Calculated properties

the gas-phase abstraction SiH2I2 + F → SiHI2 + HF | ωB97X-D3(BJ) | F-H bond length in the second product (bond formed by the reaction) 0.93 Å | Mayer bond order of the second product's new fluorine–hydrogen bond 0.97 | charge on the fluorine centre in the second product by Hirshfeld partitioning -0.22 e